First-principles data

triclinic VO₂ (vanadium dioxide) (P-1) by DFT-HSE06 => theoretical least direct gap 2.27 eV, density 4.04 g/cm³, energy above competing phases -37 meV/atom [observed: VO2 (P21/c): density = 4.65 g/cm³ (specific gravity)]
rhombohedral ordered Mg₀.₅Hg₀.₅Te (R3m) by DFT-HSE06 => theoretical least direct gap 0.98 eV, theoretical band gap with spin-orbit coupling 0.69 eV
tetragonal Li₂CaSiS₄ (101) (I-42m) by DFT-r2SCAN => surface energy 0.52 J/m²
Sr2CuNiN2 (Pmmm) by DFT-r2SCAN => bulk modulus 97 GPa
tetragonal LiMgAs (P4/nmm) by DFT-r2SCAN => density 2.89 g/cm³, energy above competing phases 131 meV/atom, cohesive energy 2.82 eV/atom
cubic ordered GaSb₀.₇₅P₀.₂₅ (P-43m) by r2SCAN+rVV10 => theoretical band gap 0.21 eV
Ti4MoN4 (I4/m), (310) surface by DFT-r2SCAN => work function 3.03 eV
orthorhombic BaAg₃F₆ (Cmmm) by DFT-r2SCAN => formation energy -2.08 eV per atom
cubic Ba₂CoH₆ (Fm-3m) by DFT-r2SCAN => net magnetic moment 0.00 μB per atom
triclinic Co₂As₂O₅ (P-1) by r2SCAN+U => theoretical least direct gap 2.81 eV
monoclinic ZnAs₂ (zinc diarsenide) (P2₁/c) by DFT-r2SCAN => density 5.12 g/cm³, energy above competing phases -91 meV/atom, cohesive energy 2.63 eV/atom [observed: density = 4.94 g/cm³ (monoclinic)]
hexagonal strontium nickelate by r2SCAN+U => net magnetic moment 0.00 μB per atom